Calculated properties

Within r²SCAN, orthorhombic As2Te5 (Fdd2) (remark: doubtful: it relaxed to a cell whose proportions differ from the given one's by over 8%) is found to have an average high-frequency dielectric constant of 7.398 and an orientationally averaged refractive index in the long-wavelength limit of 2.720.
AlGaF6 (R-3) was studied in EV93, where its average high-frequency dielectric constant equals 2.070, its orientationally averaged refractive index in the long-wavelength limit equals 1.439 and its extraordinary minus ordinary refractive index equals 0.004.
Within r²SCAN, tetragonal CaTaNO2 (I4/mcm) is found to have an average high-frequency dielectric constant of 6.992 and an orientationally averaged refractive index in the long-wavelength limit of 2.644.
monoclinic KTlAg4Nb2S8 (Pm) was studied in GGA-PBEsol, where its average high-frequency dielectric constant equals 5.591 and its orientationally averaged refractive index in the long-wavelength limit equals 2.365.
tetragonal Cs2KRbCa4Sb4 (I4mm) was studied in GGA-PBEsol, where its average high-frequency dielectric constant equals 6.367 and its orientationally averaged refractive index in the long-wavelength limit equals 2.523.
Within r²SCAN, Ga3BP4 (R3m) (-1% uniaxial strain along [0001]) (remark: doubtful) is found to have an average high-frequency dielectric constant of 9.561 and an orientationally averaged refractive index in the long-wavelength limit of 3.092.
cubic Cs2RbRhCl6 (Fm-3m) was studied in GGA-PBEsol, where its average high-frequency dielectric constant equals 3.172, its orientationally averaged refractive index in the long-wavelength limit equals 1.781 and its extraordinary minus ordinary refractive index equals 0.000.
Within GGA-PBEsol, InAl6N7 (R3m) (+1% uniaxial strain along [0001]) (remark: doubtful) is found to have an average high-frequency dielectric constant of 5.151 and an orientationally averaged refractive index in the long-wavelength limit of 2.269.
hawleyite (cadmium monosulfide) was studied in GGA-PBEsol (remark: doubtful), where its average high-frequency dielectric constant equals 6.428 and its orientationally averaged refractive index in the long-wavelength limit equals 2.535. In the lab, CdS (F-43m) shows an electronic permittivity of 5.27 (zincblende) and a refractive index of 2.5 (hawleyite, at 589 nm).
Al2Si2AsP (Cm) was studied in r²SCAN, where its average high-frequency dielectric constant equals 9.284 and its orientationally averaged refractive index in the long-wavelength limit equals 3.047.
rhombohedral InGaAl3N5 (R3m) was studied in r2SCAN+D3(BJ), where its average high-frequency dielectric constant equals 5.074 and its orientationally averaged refractive index in the long-wavelength limit equals 2.253.
Within r2SCAN+D3(BJ), R-diniobium pentoxide ([010]–[001] shear strain: +5.4%) is found to have an average high-frequency dielectric constant of 4.720 and an orientationally averaged refractive index in the long-wavelength limit of 2.173. Experimentally, unstrained Nb2O5 (B, C2/c) has a refractive index of 2.64 (at 632.8 nm).